Within B2GP-PLYP-D3(BJ)//ωB97X-D3(BJ), the gas-phase dissociative ionization e⁻ + Hacnac → CH3C(O)CHC(CH3)NH + CH3⁺ + 2 e⁻ (parent molecule: 4-methylamino-3-penten-2-one) (remark: this method's mean absolute error is over its lab check's limit) is found to have a reaction threshold energy from thermochemistry at 0 K of 13.17 eV.
Within ωB97M-V//ωB97X-D3(BJ), the gas-phase dissociative ionization e⁻ + Mg(OAc)2 → Mg(OAc) + OAc⁺ (rearranged) + 2 e⁻ (remark: not checked against measurements) is found to have a reaction threshold energy from thermochemistry at 0 K of 13.29 eV.